Sc2NiZn (Fm-3m) by PET-OMat-S (machine-learned potential) => v_L (polycrystal) 4.962 km/s, isotropic aggregate V_S 2.428 km/s, θ_D from the mean sound velocity 314.3 K
HgBe3S2Se2 (Fmm2) by optPBE-vdW => v_L (polycrystal) 4.962 km/s, isotropic aggregate V_S 2.784 km/s, θ_D from the mean sound velocity 347.1 K